| compound | space group | method | result |
|---|---|---|---|
| Zr5SiSb3 | P63/mcm | r²SCAN | average net Bader charge per Zr atom 1.19 e; average net Bader charge per Si atom -1.38 e; average net Bader charge per Sb atom -1.52 e |
| Bi6ThCe2Ba3 | C2/m | HSE | magnitude of the largest Ce magnetic moment within atomic spheres 0.98 Bohr magnetons |
| C4H9N4Sb | P-1 | r2SCAN+rVV10 | formation energy per atom 0.00 eV atom⁻¹ |
| Ni4AuAl5 | P4/mmm | r²SCAN | average Bader volume of Ni 18.0 Å³; average Bader volume of Au 22.8 Å³; average Bader volume of Al 6.2 Å³ |
| Mn4Se3S2 | C2/m | r²SCAN | B0 58 GPa |
| Au5Ag2Ba4 | P2/m | r²SCAN | unscreened Drude plasma frequency ħω_p 2.72 eV; lowest of the three principal unscreened plasma energies 2.19 eV; energy of the lowest plasmon mode 7.97 eV; plasmonic figure of merit −ε′/ε″ at 633 nm 0.10; solar-weighted absorptance of an optically thick sample 50 %; luminous transmittance of a 10 nm thick film 39 % |
| PrYCl3 | C2/m | r2SCAN+rVV10 | formation energy per atom -2.23 eV atom⁻¹ |
| MoO(AsF6)F3 | P21/c | r2SCAN+rVV10 | cell volume per atom 13.3 Å³/atom |
| Zn9Mg2Sr3 | Immm | r²SCAN | (ρλ)_max (worst transport axis) 25.9 ×10⁻¹⁶ Ω m² |
| MnVAsO6 | P-31c | r2SCAN+U | rigidity modulus 63.3 GPa; elastic modulus 164 GPa; negative ratio of transverse to axial strain 0.30; density ρ 4.87 g/cm³; bulk modulus 124 GPa; universal anisotropy index A^U 0.81 |
| Zn4AgPt | C2/m | r²SCAN | B0 125 GPa |
| Mg2ScBa | P4/mmm | r²SCAN | absorption cross section per unit volume of a small sphere in water from 400 to 700 nm 30 μm²/μm³; absorption cross section per unit volume of a small sphere in water from 700 to 1350 nm 7.3 μm²/μm³ |
| langbeinite-type K2Mn2S3O12 | - | HSE | calculated direct band gap 6.01 eV |
| Ag4Mg2Ca3 | C2/m | r²SCAN | interband ε2 at 3 eV 2.2; interband ε2 at 5 eV 3.5 |
| AuHf | P4/nmm | r²SCAN | absorption cross section per unit volume of a small sphere in water from 400 to 700 nm 10 μm²/μm³; absorption cross section per unit volume of a small sphere in water from 700 to 1350 nm 5.0 μm²/μm³ |
| SnSc4C2Se | P-6m2 | r²SCAN | rigidity modulus 76.1 GPa; elastic modulus 185 GPa; negative ratio of transverse to axial strain 0.22; density ρ 4.79 g/cm³; bulk modulus 109 GPa; universal anisotropy index A^U 0.04 |
| ErB2C2 | P4/mbm | r²SCAN | 5d-projected electron count per Er site in the occupied bands 1.8; 2p-projected electron count per B site in the occupied bands 2.3; 2p-projected electron count per C site in the occupied bands 3.4; band center ε_2p − EF of occupied C states -5.71 eV |
| CoRuGa2 | P4/mmm | r²SCAN | interband ε2 at 3 eV 9.9; interband ε2 at 5 eV 5.7 |
| Zn2Au3Pd4 | C2/m | r²SCAN | Pd 4d contribution to N(EF) in states per eV per Pd atom 0.22; Au 5d contribution to N(EF) in states per eV per Au atom 0.085; Zn 3d contribution to N(EF) in states per eV per Zn atom 0.006 |
| Rh5RbS8 | C2/m | r²SCAN | single-crystal elastic constant C11 122 GPa; single-crystal elastic constant C12 56.4 GPa; single-crystal elastic constant C13 48.1 GPa; single-crystal elastic constant C22 182 GPa; single-crystal elastic constant C23 61.2 GPa; single-crystal elastic constant C33 116 GPa |
| Sr2CaPd8Pt | R-3m | r²SCAN | D(EF) 0.73 per eV per atom |
| Mn2Ca2P2N | C2/m | r²SCAN | formation energy per atom -1.07 eV atom⁻¹ |
| C10H8N2O6V2Zn | P-1 | r2SCAN+rVV10 | average net Bader charge per N atom -1.35 e; average net Bader charge per H atom 0.11 e; average net Bader charge per Zn atom 1.38 e; average net Bader charge per V atom 2.26 e; average net Bader charge per C atom 0.20 e; average net Bader charge per O atom -1.02 e |
| Au3Ag4Pd | C2/m | r²SCAN | Drude plasma energy ħΩ_p 7.28 eV; square root of the mean-square Fermi velocity 11.0 ×10⁵ m/s; resistivity–mean free path product (ρλ) 10.7 ×10⁻¹⁶ Ω m²; minimum plasma frequency 7.04 eV; highest plasma frequency ωp in any direction 7.55 eV; resistivity × MFP along the best axis 10.1 ×10⁻¹⁶ Ω m² |